Simulation summary

Within r2SCAN meta-GGA, Ba3MgO9Rh2 in No. 194 is found to have an average phonon frequency ⟨ω⟩ of 303 1/cm, a Debye characteristic temperature from the first moment of the phonon spectrum of 582 K, a max. phononic bandgap width of 65 1/cm, a zero-point vibrational energy of 56.4 meV per atom and a specific heat at constant volume at 298 K of 0.388 J/(g K).
AgAlSiSe4 in I-4 was studied in HSE06 hybrid DFT, where its ε∞ equals 5.75, its index of refraction (n) equals 2.40, its birefringence δ equals 0.011, its normal-incidence reflectance below the band gap equals 0.169 and its electronic polarizability equals 25.6 Å³ per formula unit.